Computed values

[B3LYP-D4/C-PCM] the first transition state in the aqueous cleavage of the Si-O bond of Si(OH)2F-OH by HF with H3O⁺, 3 further explicit waters, etchant at 1 mol/L, its parts already together, associative path; at this point: Si-F forms and H transfer: Si–O_LG distance (LG: leaving group) = 1.630 Å, magnitude of the imaginary wavenumber = 214 1/cm, bond-forming Si–F distance = 2.240 Å, angle between the forming bond and the leaving-group bond = 82 °
[B3LYP-D4/C-PCM] second transition state in the aqueous cleavage of the Si-O bond of Si(OH)3-OSiH3 (a cluster model of SiO2) by HF with HCl, 3 further explicit waters, etchant at 1 mol/L, its parts already together, associative path; at this point: H transfer: Si–O_LG distance (LG: leaving group) = 1.824 Å, magnitude of the imaginary wavenumber = 553 1/cm